{"formula": "a parallel bilayer of InSe in AbbA BccB stacking", "case": "under a vertical pressure of 1 GPa, sites lettered from the bottom, anions in capitals", "xc": "rev-vdW-DF2 with spin-orbit coupling", "remark": "not checked against measurements", "average electrostatic potential at the top-layer atoms relative to the bottom-layer atoms [mV]": -13.1}
{"formula": "AbC/AcB structure of antiparallel (AP) bilayer PtSe₂", "case": "at 2 GPa vertical pressure, sites listed from the bottom up, capitals for anions", "xc": "HSE06 on r2SCAN+rVV10 geometries", "remark": "not checked against measurements", "average electrostatic potential at the top-layer atoms relative to the bottom-layer atoms [mV]": 109.1}
{"formula": "polar Ab Bc configuration of parallel bilayer BN", "case": "stacking notation starts at the bottom, capitals mark anions", "xc": "rev-vdW-DF2 with spin-orbit coupling", "remark": "not checked against measurements", "average electrostatic potential at the top-layer atoms relative to the bottom-layer atoms [mV]": 129.5}
{"formula": "AbC/AcB structure of antiparallel (AP) bilayer HfS₂", "case": "at 1 GPa vertical pressure, sites listed from the bottom up, capitals for anions", "xc": "rev-vdW-DF2 with spin-orbit coupling", "remark": "not checked against measurements", "average electrostatic potential at the top-layer atoms relative to the bottom-layer atoms [mV]": 39.5}
{"formula": "2L WSe₂ (3R, AbA/BcB)", "case": "stacking notation starts at the bottom, capitals mark anions", "xc": "r2SCAN+rVV10", "remark": "not checked against measurements", "average electrostatic potential at the top-layer atoms relative to the bottom-layer atoms [mV]": -46.4, "electron transfer from the bottom layer to the top layer [×10¹² cm⁻²]": 1.40}
{"formula": "AbC/AcB structure of antiparallel (AP) bilayer ZrSe₂", "case": "at 1 GPa vertical pressure, sites listed from the bottom up, capitals for anions", "xc": "HSE06 on r2SCAN+rVV10 geometries", "remark": "not checked against measurements", "average electrostatic potential at the top-layer atoms relative to the bottom-layer atoms [mV]": 52.5}